Computed values

an ordered Ga0.5Al0.5N(11-20) slab [R-3m] (7.3 Å film) was studied in DFT-PBEsol, where its mean NN distance equals 1.980 Å, its film thickness t from the outermost nuclear positions equals 5.776 Å and its shortest nearest-neighbor distance equals 1.925 Å.

Within PBE+D3(BJ), a nanosheet of 3R-MoSSe [R3m] (3 layers) (remark: doubtful) is found to have an EA of 5.7 eV.

a L12 ScAl3(111) slab (14.1 Å film) was studied in DFT-PBEsol, where its density of states within about 0.2 eV of the Fermi energy equals 0.415 states/eV per atom.

a zinc-blende GaP(110) slab (5.8 Å film) was studied in revPBE, where its specific surface energy equals 0.7 J m-2. In experiments on it, the surface energy is 1.9 J/m² (zinc-blende, (110) face).